Compound & Space group & Method & Result \\
\hline
MgTiN$_2$ & #141 & LDA & near-Fermi-level density of states (DOS, window half-width ≈ 0.2 eV) 0.030 states/eV per atom \\
MnZn$_3$Se$_4$ & #215 & HSE06 & m$_e$* 0.17 mₑ \\
ordered In$_{0.5}$Al$_{0.5}$Bi & #122 & r²SCAN+SOC & cell volume per atom 35 Å^3/atom \\
ordered Ba$_{0.5}$Ca$_{0.5}$CdAg & #164 & PET-OMAD-S (machine-learned potential) & formation energy per atom -0.3 eV/atom \\